Simulation summary

HfCp(NMe2)3 adsorbed on GaN(0001), with NH2 on three in four of the top Ga atoms and NH3 on the rest, molecularly adsorbed at 0.95 per nm² by r²SCAN+rVV10 (remark: the slab has an unscreened polarization field) → distortion energy of the surface on adsorption 0.01 eV, energy cost of distorting the adsorbate from its free geometry to its adsorbed geometry 0.08 eV, interaction energy between the deformed adsorbate and the deformed surface -0.84 eV, adsorption energy contribution from nonlocal vdW correlation -0.62 eV
amorphous In-Ga mixed oxide with a molar In-to-Ga ratio of 3:1, In atom (bonded to 5 O; 3.75 Å from the defect) at interstitial H (charge -1; as a hydroxyl; nearest metals Ga at 2.7 Å, Ga at 2.7 Å, In at 2.8 Å, In at 2.8 Å and Ga at 3.2 Å) by LAK on r²SCAN geometries (remark: such values missed their lab check, which had only other elements; a learned potential made the glass; metals trap two of the electrons, and in HSE06 such forms are almost never as stable as charge +1; includes a lasting rearrangement of the glass; the sign means little, as η is near 1) → ¹¹⁵In NQCC (C_Q) 273 MHz
SiO2/4H-SiC (polar faces, model 4), added O atom (bonded to 3 Si at 1.78 to 1.85 Å; 1.5 Å into the 4H-SiC from the interface at the Si face (0001) of 4H-SiC) at a regular C-C bond with added O (charge +2; 0.9 Å into the 4H-SiC from the interface at the Si face (0001) of 4H-SiC) in a stack by HSE06 ΔSCF (remark: atoms' shifts narrowly missed their lab check; one small model of the interface; atoms move off their sites; the passivant doesn't stay bonded at the defect; a bond of the stack has broken; the named bond stays whole, and another breaks; includes this model's interface dipole) → O 1s binding energy shift relative to the average inside the defect-free amorphous SiO2 1.61 eV
a-SiO2 with OH (reconstructed) + 0.7 HCl nm⁻², recoil ejection of HCl from the surface, 0 K, 1.45 nm² cell, kick of HCl as one unit along the outward surface normal, not covalently bound, Cl 0.22 Å beneath the topmost atom by r²SCAN+rVV10 on r²SCAN geometries (remark: not checked against measurements; a learned potential made the glass) → unrelaxed removal energy of neutral HCl (all atoms fixed) 0.58 eV
zinc-blende GaAs (space group F-43m), Au_Ga center, spin state with total moment 1 μB for defect charge -1 and 0 μB for defect charge -2 by HSE06 → ΔQ (-1/-2) 2.45 amu^½ Å, largest shift in atomic position between the relaxed -1 and -2 charge states 0.08 Å
gas-phase ion-pair formation e⁻ + TiCl4(NCMe) → TiCl4⁻ + MeCN⁺ + e⁻, NCMe: acetonitrile by CCSD(T)//ωB97X-D3(BJ) (remark: not checked against measurements; some of this molecule's thresholds have a large triples correction) → thermochemical threshold Eth(0 K) 9.81 eV
bare InN(10-10) surface, reaction GeH4(g) → GeH3* + H* (dissociative adsorption; GeH3 goes to the N atom and H to the In atom) at two top atoms that face each other across a trough (bare In and bare N), 1.61 nm² supercell by transition-state theory on RPBE//r²SCAN+rVV10 (remark: r2SCAN+rVV10 missed its lab check on barriers) → log10 of the rate in s⁻¹ per unoccupied site for gas-phase reactant at 1 Torr crossing the barrier at 400 °C -0.4, log10 of the rate in s⁻¹ per unoccupied site for gas-phase reactant at 1 Torr crossing the barrier at 550 °C 0.2, log10 of the rate in s⁻¹ per unoccupied site for gas-phase reactant at 1 Torr crossing the barrier at 700 °C 0.6
interstitial O defect in the near-interface region of an amorphous HfO2/monolayer WS2 stack, 0.1 Å into the monolayer WS2 from interface 1, bonded to 1 S at charge 0, bonded to 1 H + 1 Hf at charge -2, Fermi level at the VBM of monolayer WS2, against O2 molecules by HISS (remark: one site in one model; not checked against measurements) → defect formation energy in charge state 0 -0.52 eV
HfSiO4 (space group I41/amd), Ni_Hf center, charge -2, spin 1, about C2v symmetry, nucleus: O with 1 Si at 1.61 Å, 1 Hf at 2.06 Å and 1 Ni at 2.13 Å, 2.13 Å from the atom with the most spin, mean of 2 alike by HSE06 → smallest-magnitude principal value of the ¹⁷O hyperfine tensor -11.9 MHz, ¹⁷O HFC principal value Aii (second largest in magnitude) -11.9 MHz, largest-magnitude principal value of the ¹⁷O hyperfine tensor -25.0 MHz, core spin-polarisation contribution to A_iso(¹⁷O) 2.66 MHz
monoclinic HfO2 (space group P21/c), (W_Hf–La_Hf) defect complex, charge +2, spin 1/2, about C1 symmetry, nucleus: O with 3 Hf at 2.04 to 2.14 Å, 2.83 Å from the atom with the most spin by DD-PBE0 on HSE06 geometries (remark: the sign means little, as η is near 1) → ¹⁷O quadrupole coupling constant 0.67 MHz
an extra Au atom in amorphous InGaZnO4, charge +1, Fermi level at mid-gap, mean over cells' lowest sites by PBEsol on r²SCAN geometries (remark: not checked against measurements; a learned potential made the glass) → E_sol (ref. bulk Au) 0.31 eV, dissolution energy with respect to a free Au atom -3.42 eV
Pd at the coincidence interface of Mo(110) with Ta-terminated WC-type TaN(0001), one solute atom per 1.05 nm², matched at 15:14 surface cells, rotated by 0.4°, TaN strained by 1.4% and -0.7% by r2SCAN (remark: this method missed its lab check; an idealized interface, with no sites tried inside the TaN; the host has moments that may be an artifact) → Rice-Wang change in work of separation per solute atom, solute on the Mo fracture surface (negative if embrittling) -0.57 eV, change in work of separation per unit area (solute on the Mo fracture surface) -0.09 J m-2
zinc-blende InP (space group F-43m), O on P's site next to interstitial H, charge +2, Cs symmetry, local vibrational mode: the highest of 5, mainly a stretch of O-H by PBEsol at r²SCAN's lattice (remark: the structure may be metastable in r2SCAN) → harmonic frequency calculated in the 64-atom host supercell with one k-point 3474 cm-1
uncoated rutile-phase TiO2(110), ordered monolayer of the carboxylic acid C13H26O2 (R-COOH → RCOO* + H*, R = dodecyl, H* on a surface anion) by rev-vdW-DF2 (remark: not checked against measurements; sensitive to the slab's thickness; a small difference, which magnifies errors) → differential reaction energy per molecule from 2.61 to 3.49 molecules/nm² (negative = favorable) -2.4 eV
In at the Σ5 (001) twist GB in bcc Mo, 1 solute atom per 0.99 nm² by RPBE (remark: the same calculation in r2SCAN missed its lab check) → solute segregation energy to the lowest-energy site from a substitutional site in bulk Mo (negative if bound) -0.73 eV
Se-doped 3C-SiC (F-43m, 7.6×10²⁰ cm⁻³, 1.56% of C sites substituted), periodic dopants in the neutral charge state, lattice vectors of the r2SCAN-relaxed undoped host, spin-orbit effects omitted by LAK on r²SCAN geometries (remark: not checked against measurements) → EF − EC (rigid-band approximation, undoped host at the same electron concentration) 0.627 eV, density of states at the Fermi energy for a rigid-band model of the pristine host with equal electron density 4e+21 per eV per cm³